Within rev-vdW-DF2, Si substituting for one Mo atom at a depth of 0.6 Å in Si-terminated Mo₃Si(110) is found to have a Δz of Si from the topmost clean-surface atoms (positive outward) of -0.70 Å, an off-center displacement of Si of 0.29 Å, a Si–Mo NN distance of 2.52 Å, a Si–Si separation to the closest silicon atom of 2.59 Å, a Bader net atomic charge Q(Si) of -0.01 e and a maximum host-atom displacement of 0.14 Å. Within rev-vdW-DF2, the Si_Rh defect 4.3 Å beneath the Al/Rh-terminated (110) surface of RhAl is found to have a Δz of Si from the topmost clean-surface atoms (positive outward) of -4.11 Å, an off-center displacement of Si of 0.22 Å, a Si–Al NN distance of 2.61 Å, a Si–Rh NN distance of 2.72 Å, a Bader net atomic charge Q(Si) of -0.81 e and a maximum host-atom displacement of 0.18 Å.